When Fm-3m Rh (100) on top of Pm-3m KMnF<sub>3</sub> (100) is calculated with r2SCAN+rVV10 (remark: this method failed a lab check: work of separation), the work of separation is 1.02 J/m². When the monolayer GaTe/WSi<sub>2</sub> (110) interface is calculated with r2SCAN+rVV10 with HSE06 band edges (remark: this method failed a lab check: a barrier's change between two contacts, against spectra), the electron barrier is 0.459 eV and the hole barrier is 1.66 eV.